Calculated properties

formula  space group  method  remark  polycrystalline longitudinal sound velocity [km/s]  aggregate shear-wave velocity VS [km/s]  Debye characteristic temperature from elastic data [K]
Co7Ga3  C2/m  GGA-PBEsol  -  5.634  2.672  401.1
CaCu3Si3GeO12  R-3  GGA-PBEsol  -  9.106  5.342  859.5
YMn3Al2Ga2O12  C2/m  GGA-PBEsol  not the ground state  8.188  4.564  713.2
TiTaNbIr  F-43m  SevenNet-0 (machine-learned potential)  -  4.569  1.361  181.2
Co3AgCu2  Pm  r²SCAN  -  4.829  2.171  316.6
InGa3Al8As12  Cm  GFN1-xTB (tight binding)  -  4.752  2.437  288.1
Ta3Ga2N  P4_132  PET-MAD-S 1.6 (machine-learned potential)  -  5.055  2.933  400.4
AlInV2O8  C2/m  GAM  -  6.301  3.585  508.9
CaLa2Ag5Au  Amm2  GGA-PBEsol  -  3.078  1.398  164.8
In3GaAl4N2P6  Cm  MACE-MPA-0 (machine-learned potential)  -  5.793  3.012  368.7
Rh4As4Te3Se  R3  GGA-PBEsol  -  5.380  3.082  382.6
Cs5KH4F2  C2/m  GGA-PBEsol  -  2.604  1.544  168.5
MgAlGaSnAs4  I-4  GGA-PBEsol  -  4.716  2.543  288.6
Co2PdNi  P-6m2  GGA-PBEsol  -  5.965  3.178  466.0
W2Ir3RhAl2  I4mm  HSE06  -  5.778  3.347  459.7
BaSrIn  F-43m  MACE-MPA-0 (machine-learned potential)  -  2.074  0.954  88.36